Simulation summary

amorphous InGaZnO4 with a low mass density of 4.75 g cm⁻³, O atom (bonded to 2 In and 1 Ga at 1.82 to 2.15 Å), defect-free, quenched sample 2
functional: HSE06 on r²SCAN geometries
remark: such values missed their lab check; a learned potential made the glass
¹⁷O quadrupole coupling C_Q (eQV_zz/h): 5.06 MHz